{"compound": "film of cubic cadmium telluride (110) on tetragonal HgCdTe₂(100) [zincblende (110)], fit 2", "method": "r2SCAN+rVV10", "interfacial work of separation [J m⁻²]": 0.745, "closest atomic contact across the interface [Å]": 2.82, "interface dipole Δ [eV]": 0.113}
{"compound": "film of cubic chromium(111) on cubic copper(111), fit 3", "method": "r2SCAN+rVV10", "interfacial work of separation [J m⁻²]": 2.97, "closest atomic contact across the interface [Å]": 2.30, "Φ(Cr) − Φ(Cu) [eV]": -1.11}
{"compound": "Im-3m Ta(110) on Fm-3m K2O(111)", "method": "r2SCAN+rVV10", "remark": "this method failed a lab check: work of separation", "interfacial work of separation [J m⁻²]": 0.542}
{"compound": "film of rhombohedral LiPb(11-20) on hexagonal Sc₅Si₃(10-10)", "method": "r2SCAN+rVV10", "interfacial work of separation [J m⁻²]": 1.76, "closest atomic contact across the interface [Å]": 2.58, "Φ(LiPb) − Φ(Sc₅Si₃) [eV]": 0.693}
{"compound": "film of hexagonal cadmium sulfide (11-20) on tetragonal copper indium sulfide (101)", "method": "r2SCAN+rVV10", "interfacial work of separation [J m⁻²]": 0.606, "closest atomic contact across the interface [Å]": 2.52, "interface dipole Δ [eV]": -0.161}
{"compound": "P-62m SrP(10-10) on C2/m Gd3BiO3(100)", "method": "r2SCAN+rVV10", "interfacial work of separation [J m⁻²]": 1.07, "closest atomic contact across the interface [Å]": 2.37, "interface dipole Δ [eV]": -0.434}
{"compound": "film of cubic chromium(100) on hexagonal ruthenium(10-10)", "method": "r2SCAN+rVV10", "interfacial work of separation [J m⁻²]": 4.23, "closest atomic contact across the interface [Å]": 2.14, "Φ(Cr) − Φ(Ru) [eV]": -0.986}
{"compound": "film of orthorhombic InGaN₂(100) [wurtzite (11-20)] on tetragonal lanthanum fluorosulfide (001)", "method": "r2SCAN+rVV10", "interfacial work of separation [J m⁻²]": 1.97, "closest atomic contact across the interface [Å]": 2.32, "interface dipole Δ [eV]": 0.0728}
{"compound": "film of tetragonal CoPt(100) on orthorhombic Y₃GaO₆(110)", "method": "r2SCAN+rVV10", "remark": "this method failed a lab check: work of separation", "interfacial work of separation [J m⁻²]": 1.74}
{"compound": "film of cubic SmRh(100) on cubic potassium bromide (100)", "method": "r2SCAN+rVV10", "remark": "this method failed a lab check: work of separation", "interfacial work of separation [J m⁻²]": 0.670}
{"compound": "film of rhombohedral nickel titanate (0001) on trigonal SrMg₂As₂(0001)", "method": "r2SCAN+rVV10", "interfacial work of separation [J m⁻²]": 1.60, "closest atomic contact across the interface [Å]": 1.99, "interface dipole Δ [eV]": -0.311}
{"compound": "bilayer SbPO4", "method": "r2SCAN+rVV10", "work of adhesion [J m⁻²]": 0.471, "shear stiffness per unit area [GPa/nm]": 47.2, "interlayer gap measured between outermost atom centers [Å]": 1.88}
{"compound": "film of cubic cadmium selenide (110) on cubic silicon(110), fit 2", "method": "r2SCAN+rVV10", "interfacial work of separation [J m⁻²]": 1.36, "closest atomic contact across the interface [Å]": 2.33, "interface dipole Δ [eV]": -0.638}
{"compound": "film of rhombohedral aluminum fluoride (10-14) on cubic silicon(110)", "method": "r2SCAN+rVV10", "interfacial work of separation [J m⁻²]": 0.792, "closest atomic contact across the interface [Å]": 1.76, "interface dipole Δ [eV]": 1.26}
{"compound": "platinum(001) on a X1 oxyorthosilicate-structured lanthanum oxyorthosilicate (100) substrate", "method": "r2SCAN+rVV10", "remark": "this method failed a lab check: a work of adhesion's change between two substrates", "interfacial work of separation [J m⁻²]": 1.23, "interfacial work of adhesion (bounded above by 2γ of the metal) [J m⁻²]": 1.23, "contact angle (CA) [deg]": 120}
{"compound": "film of trigonal SrMg₂N₂(10-11) on cubic manganese sulfide (100)", "method": "r2SCAN+rVV10", "interfacial work of separation [J m⁻²]": 1.01, "closest atomic contact across the interface [Å]": 2.03, "interface dipole Δ [eV]": -1.39}